tetragonal BaSrGa2Al2 (P4mm) by LDA → density of states within about 0.4 eV of the Fermi energy 0.354 states/eV per atom
tetragonal ScMnPt2 (P4/mmm) by r2SCAN → density of states within about 0.4 eV of the Fermi energy 0.341 states/eV per atom, spin polarisation near the Fermi level -58.80 %, maximum atom-resolved spin moment 4.022 μB
hexagonal Sr7Au3 (P63mc), barium substituting for strontium (site 1 of 3), Ba doping level: 7.14% by HSE06 → density of states within about 0.4 eV of the Fermi energy 0.676 states/eV per atom
Ag (Fm-3m) by PBEsol (remark: doubtful) → density of states within about 0.4 eV of the Fermi energy 0.280 states/eV per atom
cubic CaY6Se8 (Fm-3m), sulfur substituting for selenium (5-fold site), S doping level: 6.25% by r2SCAN (remark: doubtful) → density of states within about 0.4 eV of the Fermi energy 0.325 states/eV per atom
rhombohedral Rh4NiSi2 (R-3m) by r2SCAN → density of states within about 0.4 eV of the Fermi energy 0.731 states/eV per atom
tetragonal Y8Ge5Sn (I-4), aluminum substituting for germanium (site 1 of 2), Al doping level: 10% by PBEsol → density of states within about 0.4 eV of the Fermi energy 0.469 states/eV per atom
trigonal PtPd2Ag3 (P-3m1) by vdW-DF3-opt1 (remark: doubtful) → density of states within about 0.4 eV of the Fermi energy 0.641 states/eV per atom
orthorhombic MgLa2Zn4Si3 (C222), antimony substituting for silicon (4-fold site), substitution level 1/9 by vdW-DF3-opt2 (remark: doubtful) → density of states within about 0.4 eV of the Fermi energy 0.366 states/eV per atom
NiCuAl3 (P3m1), Fe substituting for Ni, 25% Fe by HSE06 → density of states within about 0.4 eV of the Fermi energy 0.190 states/eV per atom
trigonal SnGe5 (P-3m1) by LDA → density of states within about 0.4 eV of the Fermi energy 0.135 states/eV per atom
tetragonal Nb4NiAs (P4/mcc), tantalum substituting for niobium, substitution level 1/16 by HSE06 → density of states within about 0.4 eV of the Fermi energy 0.567 states/eV per atom
tetragonal TaMoN (P4/nmm) by r2SCAN+rVV10 → density of states within about 0.4 eV of the Fermi energy 0.257 states/eV per atom
orthorhombic La4As2TeS (Imma), neutral tellurium-site vacancy, 32-atom supercell by PBEsol → density of states within about 0.4 eV of the Fermi energy 0.510 states/eV per atom
LaYOs4 (F-43m), neutral La vacancy, 48-atom cell by MS-B86bl → density of states within about 0.4 eV of the Fermi energy 1.129 states/eV per atom
gamma-MoC (P-6m2), Sr substituting for Mo, 1 in 18 by HSE06 → density of states within about 0.4 eV of the Fermi energy 0.289 states/eV per atom